Simulation summary

binary-encounter-Bethe (BEB) theory on Hartree-Fock orbitals with an ωB97M-V threshold predicts that gaseous SiFClBrI (name: bromochlorofluoroiodosilane) (remark: not checked against measurements) has an electron-impact total ionization cross section (TICS) at 12 eV of 0.504 Å², an electron-impact total ionization cross section (TICS) at 15 eV of 2.37 Å², an electron-impact total ionization cross section (TICS) at 20 eV of 5.88 Å², an electron-impact total ionization cross section (TICS) at 30 eV of 10.5 Å², an electron-impact total ionization cross section (TICS) at 50 eV of 13.9 Å² and an electron-impact total ionization cross section (TICS) at 70 eV of 14.4 Å².
a mean-field microkinetic model on rev-vdW-DF2 (worse than guessing on published processes) predicts that the Rh(Me-amd)(CO)2/CH3OH process for thermal Rh ALD on Rh(111) (doses: 10 Pa for 2 s then 100 Pa for 10 s, with 5 s purges, Me-amd: N,N'-dimethylacetamidinate) (remark: this model missed its lab check; the model has no sink for the precursor's carbon, so any that stays limits growth; no growth of Rh, with solid C favoured; that may be false, as this functional puts deposition too far uphill) has a net Rh deposition per ALD cycle at 100 °C of 0.00 atoms/nm² and a net Rh deposition per ALD cycle at 200 °C of 0.017 atoms/nm².